r2SCAN + a Boltzmann size-effect model run on Re2C (No. 194), (11-20) top surface, current in that plane and perpendicular to [1-100], single crystal with fully diffuse surfaces (remark: not checked against measurements; its bulk resistivity comes from a calculation that missed its lab check) finished: film resistivity ρ at t = 5 nm, T = 295 K = 7.10 micro-ohm cm, film resistivity ρ at t = 10 nm, T = 295 K = 5.78 micro-ohm cm, film resistivity ρ at t = 20 nm, T = 295 K = 5.06 micro-ohm cm
rev-vdW-DF2//r2SCAN+rVV10 run on clean (0001) surface of ruthenium, full inhibitor layer of butylamine (bound by BuNH2 → C4H10N* + ½ H2), 1.57 nm² cell, 2.5 molecules per nm² (remark: r2SCAN+rVV10 missed its lab check on layers' densities and losses) finished: reaction energy per molecule, averaged over the layer = -0.93 eV, ΔE_rxn for re-adsorbing the most weakly bound molecule = -0.69 eV
r2SCAN-D4/SMD//B3LYP-D4 with no outer waters run on aqueous conversion of [MoO3F(H2O)]⁻ (distorted trigonal bipyramidal, singlet) to [MoO2F(OH)2]⁻ (square pyramidal, singlet), balanced by liquid water (remark: not checked against measurements) finished: standard-state Gibbs free energy change (25 °C) = 5.7 kJ/mol
r2SCAN+rVV10 run on amorphous TiO2 surface bearing 4.1 OH groups per nm², reaction O-H* + Ru(EtCp)(dmpd) → O-Ru(dmpd)* + EtCpH (Ru(EtCp)(dmpd) = (2,4-dimethylpentadienyl)(ethylcyclopentadienyl)ruthenium), 1.46 nm² cell (remark: not checked against measurements; one patch of a glass that a learned potential made) finished: reaction energy to the adsorbed products, relative to the separated reactants = -0.57 eV, E(separated products) − E(separated reactants) = 1.09 eV, energy of desorption of the volatile product = 1.66 eV
rev-vdW-DF2 run on pristine Si(001)(2×1), band of the Si-H stretch of SiH bonded to three Si (one mode per cell) at the reacting site after the step SiHCl3(g) → SiCl3* + H* (at the two atoms of one dimer (bare Si and bare Si)), 2.4 nm² cell (remark: the product may have lower forms) finished: harmonic frequency = 2087 cm-1
HSE06 on r2SCAN geometries run on amorphous mixed oxide of indium, gallium and zinc in the atomic proportions 4:1:1, In atom (with a share of the trapped electrons; neighbours O at 2.12, 2.17, 2.17, 2.33 and 2.47 Å; nearest metal In at 3.16 Å; 2.07 Å from the defect) at an O vacancy (charge 0; the missing O was bonded to 3 In and 1 Zn; nearest metals In at 1.7 Å, In at 2.1 Å, Zn at 2.3 Å, In at 2.4 Å and Zn at 3.3 Å) (remark: such values missed their lab check, which had only other elements; a learned potential made the glass; it may ionize in a larger cell) finished: indium-115 quadrupolar coupling C_Q = 274 MHz, EFG asymmetry parameter η = 0.61
harmonic transition-state theory on optB88-vdW//rev-vdW-DF2 run on the reaction C2H5* → CH3CH* + H* on Co/Si-terminated CoSi(100) (remark: the same calculation in rev-vdW-DF2 missed its lab check on barriers) finished: log10(k_1/s⁻¹), forward step, T = 200 °C = 8.6, log10(k_1/s⁻¹), forward step, T = 300 °C = 9.4, log10(k_1/s⁻¹), forward step, T = 400 °C = 9.9, 300 °C reverse rate constant per site at unit coverages, log10(k/s⁻¹) = 12.3
HSE06-D3(BJ)//r2SCAN+rVV10 run on β-ZrF4 (-111) surface, reaction Zr* + 4 F* + HCl(g) → Zr vacancy + ZrF3Cl(g) + HF(g) at a top Zr atom (originally bonded to 6 F), 1.80 nm² cell (remark: r2SCAN+rVV10 missed its lab check on which materials etch) finished: energy of the overall reaction per atom removed = 2.56 eV
PBE0-D3(BJ)/SMD//B3LYP-D4 run on aqueous-phase reaction between Si(NH2)3(NHCH3) and HF forming CH3(NH2) and SiF(NH2)3, undissociated molecules at 1 mol/L in pure water, no explicit solvent (remark: checked against only a few measurements; the continuum hydrates HF too weakly) finished: reaction free energy at 25 °C = -98.7 kJ/mol
r2SCAN+rVV10 run on hydrogenated a-SiC containing 42 atom % H (Si40C44H60 supercell), reaction Si-Si + H2O → Si-OH + H-Si of one molecule with one Si-Si bond, at one 2.31 Å bond picked as typical, with the attacked Si bonded to 1 H, 2 C and 1 Si, and the leaving Si to 2 C and 2 Si at angles of 103°, 113° and 114° to the bond (remark: the glass is a bond-switching model) finished: zero-point vibrational energy correction for the pre-reactive complex with respect to the separated molecule and glass = 0.07 eV, ΔZPE of reaction (vs. free molecule + bare glass) = 0.05 eV
DD-r2SCAN run on wurtzite aluminum nitride (No. 186), C(N)-H(i) associate, in its lowest form at each charge (remark: not checked against measurements) finished: lowest principal elastic dipole moment at charge 0 (positive sign: defect expands the lattice) = 2.9 eV, intermediate eigenvalue of the elastic dipole tensor in charge state 0 (positive for lattice expansion) = 8.3 eV, largest principal value of the elastic dipole tensor in charge state 0 (positive for lattice expansion) = 8.5 eV
transition-state theory on optB88-vdW//r2SCAN+rVV10 run on amorphous SiO2 surface bearing 4.1 OH groups per nm², reaction Mo(cht)(CO)3 → Mo(cht)(CO)2* + CO (Mo(cht)(CO)3 = tricarbonyl(cycloheptatriene)molybdenum) at a full inhibitor layer of (dimethylamino)trimethylsilane (bound by SiMe3(NMe2) + H* → SiC3H9* + C2H7N; 2.8 per nm²), 1.45 nm² cell, gas at 10 Pa (remark: not checked against measurements; a spectator ligand has slipped on or left its metal; from a constrained structure, not a true saddle; one patch of a glass that a learned potential made; the slab has a lower form; with estimated vibrations) finished: log10 of the net rate per site in s⁻¹ at 150 °C, ignoring competing reactions = -27.9, log10 of the net rate per site in s⁻¹ at 250 °C, ignoring competing reactions = -22.8, log10 of the net rate per site in s⁻¹ at 350 °C, ignoring competing reactions = -19.3
DFT (r2SCAN) run on InGaZnO4 (IGZO) (No. 10), Ga(Zn)-V(O) associate, with its cations ordered, on the O site with 2 Ga + 2 Zn neighbours at a mean 1.99 Å, net spin 1 μB at charge +2 and 0 μB at charge +1, in a metastable form at charge +2 (remark: one charge is never the lowest (negative U); the pair isn't bound at some charges; such values missed their lab check) finished: reorganization energy in charge state +2, from the optimized geometry of charge state +1 = 1.11 eV, S (q = +2, from the q = +1 geometry) = 53, 1D effective phonon energy ħΩ, charge +2, +2/+1 CCD = 17 meV, reorganization energy in charge state +1, from the optimized geometry of charge state +2 = 1.00 eV, S (q = +1, from the q = +2 geometry) = 41, 1D effective phonon energy ħΩ, charge +1, +2/+1 CCD = 20 meV
ωB97X-D3(BJ) run on gas-phase ligand exchange IrCp(CO)2 + AlH3 → IrH(CO)2 + AlH2Cp finished: distance between the Ir and C atoms of the reacting bond in the first reactant = 2.24 Å, Mayer bond order of the reacting Ir-C bond in the first reactant = 1.81, Hirshfeld charge of Ir in the first reactant = 0.04 e, second reactant's reacting Al–H bond length = 1.59 Å, Mayer bond order of the reacting Al-H bond in the second reactant = 0.95, Hirshfeld charge on Al in the second reactant = 0.49 e
r2SCAN with HSE06 band edges run on trigonal LN, Mo(Li) (remark: less sure for a partly filled d or f shell; the host's gap is unsure) finished: (+2/+1) defect level above the top of the valence band = 3.95 eV, (+2/+1) defect level below the bottom of the conduction band = 1.08 eV, (+1/-1) defect level above the top of the valence band = 4.03 eV, (+1/-1) defect level below the bottom of the conduction band = 1.00 eV
scalar-relativistic CCSD(T) run on isolated neutral O–Pd diatomic system, lowest electronic state found, head-on collision, by centre-of-mass energy (remark: not checked against measurements) finished: turning-point distance for a collision energy of 1 eV = 1.430 Å, turning-point distance for a collision energy of 3 eV = 1.366 Å, turning-point distance for a collision energy of 10 eV = 1.238 Å, turning-point distance for a collision energy of 30 eV = 1.065 Å, turning-point distance for a collision energy of 100 eV = 0.842 Å, turning-point distance for a collision energy of 300 eV = 0.647 Å
rev-vdW-DF2//r2SCAN+rVV10 run on clean (110) surface of tungsten, tetrakis(dimethylamido)titanium adsorbed, 1.13 nm² cell (remark: this method missed its lab check on desorption) finished: molecular ΔE_ads (negative for binding) = -3.28 eV
ωB97M-V with measured sublimation enthalpies and rev-vdW-DF2's formation energy of the solid run on reaction CoCp(CO)2(g) + 2 SiH2I2(g) → CoSi2(s) + 5/2 C2H2(g) + 2 CO(g) + 4 HI(g) (remark: this method missed its lab check) finished: reaction enthalpy at 298 K = 5.46 eV
rev-vdW-DF2 run on Zr5Al4 (P63/mcm) finished: ΔH_f(298 K), harmonic approximation = -0.425 eV/atom
r2SCAN on HSE06 geometries run on alpha-gallium(III) nitride, Ge(Ga)-V(Ga) associate, charge 0, spin 1, about C1 symmetry, nucleus: Ge with 4 N at 1.79 to 1.91 Å, part of the defect, 5.12 Å from the atom with the most spin (remark: the isotropic part lacks core polarization) finished: ⁷³Ge Fermi contact hyperfine interaction = 0.21 MHz, anisotropic ⁷³Ge hyperfine coupling constant b (A∥ = a + 2b) = -0.02 MHz
HISS run on F_O defect in a-In-Ga-Zn-O with a cation ratio of In:Ga:Zn = 2:1:3, at an O site originally bonded to Ga at 1.78 Å, Zn at 1.88 Å, Zn at 1.97 Å (remark: a learned potential made the glass; not checked against measurements; one site in one model) finished: reaction energy ΔE for V_O (charge 0) + ½F2 → filled site (charge +1) with E_F at the conduction band minimum (negative if favourable) = -4.40 eV, reaction energy ΔE for V_O (charge +2) + ½F2 → filled site (charge +1) with E_F at the conduction band minimum (negative if favourable) = -5.48 eV
r2SCAN+rVV10//rev-vdW-DF2 run on Si2H6* + Cl* -> SiH3SiH2* + HCl* step on the Si-terminated NiSi2(111) slab (remark: not checked against measurements) finished: reaction energy at infinite separation of the adsorbed species = 0.64 eV
PBE0-D3(BJ)//ωB97M-V run on gas-phase reaction Ti(vinyl)Cl3 → TiHCl3 + C2H2 (remark: not checked against measurements; the saddle lies below the separated products) finished: enthalpy of activation at 298 K (one step) = 190.6 kJ/mol
HSE06+rVV10 on r2SCAN+rVV10 geometries run on one W atom on free-standing pristine monolayer 1H-WSe2 (remark: not checked against measurements; a trap on the path costs more to leave; assumes that the spin changes freely) finished: cross-layer diffusion barrier starting at the landing site = 0.53 eV